{"formula": "amorphous InGaZnO4", "case": "Ga atom (bonded to 4 O; 3.92 Å from the defect) at an O vacancy (charge 0; the missing O was bonded to 3 In and 1 Ga; nearest metals Ga at 1.4 Å, In at 1.9 Å, In at 2.2 Å, In at 2.6 Å and Ga at 3.4 Å)", "xc": "LAK on r2SCAN geometries", "remark": "such values missed their lab check; a learned potential made the glass", "quadrupole coupling C_Q of ⁷¹Ga [MHz]": 23.1}